Computed values

formula & symmetry & functional & result \\
\hline
C₇NBrF₄ & Pna2₁, No. 33 & HSE06 & computed band gap 4.2 eV \\
GaIrHfSc & P4mm, No. 99 & r2SCAN & mean Bader basin volume (Sc) 10.8 Å³; mean Bader basin volume (Hf) 13.9 Å³; mean Bader basin volume (Ir) 24.9 Å³; mean Bader basin volume (Ga) 21.5 Å³ \\
B19 TiPt & Pmma & r2SCAN & plasma frequency 4.05 eV; rms Fermi velocity 3.64 ×10⁵ m/s; resistivity times mean free path 12.5 ×10⁻¹⁶ Ω m²; lowest plasma frequency 3.23 eV; highest plasma frequency 4.92 eV; resistivity times mean free path along best axis 8.57 ×10⁻¹⁶ Ω m² \\
Ni₅Co & P4/mmm, No. 123 & r2SCAN & absorption of a small sphere in water (400 to 700 nm) 13 μm²/μm³; absorption of a small sphere in water (700 to 1350 nm) 3.6 μm²/μm³ \\
NiMnYSi₂ & I4̄m2, No. 119 & r2SCAN & interband ε2 (0.5 eV) 20; interband ε2 (0.75 eV) 28; interband ε2 (1 eV) 20; interband ε2 (1.25 eV) 16; interband ε2 (1.5 eV) 17; interband ε2 (2 eV) 16 \\
ZrPd₂Ge & Cmcm, No. 63 & HSE06 & computed band gap 0.0 eV \\
InAl4Sb5 & Imm2 & r2SCAN+rVV10 & electrons per atom (filled shells, In 5s) 1.1; band centre from the valence band top (filled shells, In 5s) -5.88 eV; electrons per atom (filled shells, In 5p) 1.9; electrons per atom (filled shells, Al 3p) 1.9; electrons per atom (filled shells, Sb 5s) 1.4; band centre from the valence band top (filled shells, Sb 5s) -9.50 eV \\
HfIrZn11 & C2/m & r2SCAN & plasma frequency 4.22 eV; rms Fermi velocity 5.98 ×10⁵ m/s; resistivity times mean free path 17.5 ×10⁻¹⁶ Ω m²; lowest plasma frequency 3.89 eV; highest plasma frequency 4.56 eV; resistivity times mean free path along best axis 15.5 ×10⁻¹⁶ Ω m² \\
PtNiFe₆ & Cmmm, No. 65 & r2SCAN & site moments (Ni) 0.97 μB; site moments (Pt) 0.54 μB \\
GeSi7O16 & P3121 & HSE06 & computed band gap 7.3 eV \\
BiZnPt & F4̄3m, No. 216 & r2SCAN & nearest neighbours (Pt–Bi) 2.75 Å; nearest neighbours (Pt–Zn) 2.75 Å \\
Al₄InRhSc & P4/mmm, No. 123 & r2SCAN & wavelength (dip in reflectance) 440 nm; reflectance (dip in reflectance) 45 % \\